Calculated properties

Compound & Space group & Method & Theoretical density [g/cm^3] & Mean nearest-neighbour distance [Å] & Unit cell dimension a [Å] & Cell length c [Å] & ⟨d$_{NN}$⟩ (Sc site, 3-fold coordination) [Å] \\
\hline
magnesium scandium indium carbide (MgScInC) & P-6m2 & DFT-r2SCAN & 4.320 & 2.504 & 3.382 & 15.22 & 2.199 \\